| crystal | case | theory | theoretical band gap E_g [eV] |
|---|---|---|---|
| Sr6Pt2Pd | thin film exposing the (10-10) face, around 13 Å in thickness, indices relative to the ordered structure's axes, outermost Pt exchanged for Cu | DFT (r2SCAN) | 0.00 |